Simulation summary

| crystal | space group | case | theory | remark | result |
|---|---|---|---|---|---|
| ZnIn2GeN4 | Pc, #7 | - | DFT-r2SCAN | no self-trapped carrier was found | self-trapping energy of the hole polaron 0.00 eV |
| SbSiTe3 | R-3, #148 | - | HSE06 with spin-orbit coupling where it matters, averaged at 300 K, over all directions | - | average effective mass of holes with the HSE06 hybrid functional 0.54 m_0 |
| ThFeIr2 | P4/mmm, #123 | - | DFT-r2SCAN | - | ΔHf -0.40 eV per atom |
| wolframite InTaO4 | P2/c | gap: G0W0 | the Bethe-Salpeter equation (on r²SCAN's bands, from G0W0's gap) | - | calculated lowest dipole-allowed excitonic transition energy (using the G_0W_0 gap) 5.26 eV |
| kyawthuite (BiSbO4) | C2/c | - | DFT-HSE06 | - | net spin moment 0.00 μB/atom |
| Ba2Fe6O11 | Pnnm, #58 | - | DFT-r2SCAN | - | shear modulus μ 39 GPa; Young's modulus (Y) 104 GPa |
| Na2Cu(C3H2O3N3)4·6H2O | P-1 | - | r²SCAN+rVV10 | - | volume 8.9 Å³ per atom |
| ZnBeGe2N4 | I-4 | - | G0W0 from r²SCAN (with r²SCAN's spin-orbit coupling added) | - | calculated direct bandgap Eg,dir (G0W0 with SOC) 4.08 eV; calculated G₀W₀+SOC gap difference Eg(direct) − Eg(fundamental) 0.00 eV |
| CoPdSb2 | P-3m1, #164 | - | DFT-r2SCAN | - | shear modulus μ 52 GPa; Young's modulus (Y) 135 GPa |
| Sc11Nb3O24(12-1) surface | P1, #1 | - | r²SCAN+rVV10 | a learned potential puts a cut that couldn't be used 0.21 J/m² lower | semilocal electron affinity χ = E_vac − EC 3.34 eV; ionisation energy I at the semilocal level 7.06 eV |
| rock-salt ScS(100) surface | - | - | r²SCAN+rVV10 | - | surface energy γ 0.77 J/m² |
| Cu7Si | P-6m2, #187 | - | r²SCAN+rVV10 | - | density ρ 8.64 g cm⁻³; formation energy ΔEcp relative to the most competing phases 7 meV atom⁻¹; cohesive energy of the solid 4.27 eV per atom; DOS(EF) 0.26 per eV per atom |
| Ti3GaC | Cmcm, #63 | C self-interstitial | DFT-r2SCAN | - | binding energy (BE) of one additional C atom -0.45 eV; partial atomic volume of a single added C atom 6.6 Å^3; C-induced change in net cell magnetic moment (one atom added) 0.00 μ_B |
| ErTiO3Br | C2/m, #12 | - | DFT-HSE06 | 4f levels left out | calculated energy band gap 4.23 eV |
| Zr3Te2S4 | C2/m, #12 | - | DFT-HSE06 | - | volume 28.8 Å³ per atom |
| YMgCu4(311) surface | F-43m, #216 | - | DFT-r2SCAN | - | ΔE_H* (r2SCAN) -0.78 eV; CH3 adsorption energy (r2SCAN) 0.03 eV; r2SCAN adsorption energy of H relative to that of CH3 -0.81 eV |
| In4Te3 | Pnnm, #58 | interstitial F atom | the study of a defect (r²SCAN+rVV10, against HSE06's band edges) | - | defect formation energy at mid-gap under the most favorable growth conditions 0.66 eV; interstitial formation energy at mid-gap (elemental reference) -3.11 eV |
| Hg8Zn3NiSe12 | P1, #1 | - | r²SCAN+rVV10 | - | ΔHf -0.37 eV per atom |
| Zn2InSbO6(11-20) surface | R3, #146 | - | HSE06, as a correction to r²SCAN+rVV10 | - | HSE06 ionization potential 8.43 eV; E_vac − EC (HSE06) 5.28 eV |
| Mg3Nb2O8 | C2/m, #12 | - | DFT-r2SCAN | - | density ρ 4.19 g cm⁻³; formation energy ΔEcp relative to the most competing phases 47 meV atom⁻¹; cohesive energy of the solid 6.08 eV per atom |
| Tl2Cu2SnS4 | Ibam, #72 | - | HSEsol | - | ΔHf -0.40 eV per atom |
| MoSeS | P-3m1, #164 | - | optB86b-vdW | - | volume 19.2 Å³ per atom |
| GeAsSe | Pnna, #52 | interstitial Cl atom | r²SCAN+rVV10, against HSE06's band edges | - | donor ionisation energy (EC − ED) 0.95 eV; acceptor charge transition level referenced to the VBM 1.31 eV; deepest defect transition level, from the nearer of the VBM and CBM 0.95 eV |
| K4ZnP2 | R-3m, #166 | - | DFT-r2SCAN | - | bulk modulus 19 GPa |
| BaZrTe3(101) surface | Pnma, #62 | - | band alignment (HSE06, as a correction to r²SCAN+rVV10) | - | lower of the electron and hole barriers from rutile TiO2 at the HSE06 level -3.59 eV; hole barrier Φh from rutile TiO2 at the HSE06 level -3.59 eV; HSE06 conduction band minimum of the most stable surface referenced to the rutile TiO2 CBM 0.52 eV |
| Ti4BN2 | C2/m | - | DFT-r2SCAN | - | bulk modulus 188 GPa |
| HfBeBi | P4/nmm, #129 | - | r²SCAN+rVV10 | - | ΔHf 0.23 eV per atom |
| Ni5Zn2Si | Cmmm, #65 | - | DFT-r2SCAN | - | density ρ 8.50 g cm⁻³; formation energy ΔEcp relative to the most competing phases 39 meV atom⁻¹; cohesive energy of the solid 4.17 eV per atom; DOS(EF) 0.29 per eV per atom |
| ThSi2-type YSi2 | - | - | DFT-r2SCAN | - | bulk modulus 91 GPa |
| CeNi4Zn | P-6m2, #187 | neutral Zn-site vacancy | DFT-r2SCAN | - | net moment change per monovacancy (ΔM_vac) 0.38 μ_B |
| Ag2MgSiSe3S | Cm | - | DFT-HSE06 | - | calculated minimum vertical gap between the valence and conduction bands 1.99 eV; calculated Eg^SOC 1.90 eV |
| Nd5Ni2Bi(001) surface | I4/mcm, #140 | - | DFT-r2SCAN | - | surface energy γ 0.70 J/m² |